{"compound": "BaTcO3", "space_group": "Pm-3m", "method": "HSE06 hybrid DFT", "computed lowest direct bandgap [eV]": 2.74, "computed energy gap including spin-orbit interaction [eV]": 2.70}
{"compound": "Al16Sb19", "space_group": "R3", "method": "r²SCAN+rVV10", "crystallographic density Dx [g/cm^3]": 4.37, "ΔE vs. competing phases [meV per atom]": 34, "energy of cohesion [eV atom⁻¹]": 3.41}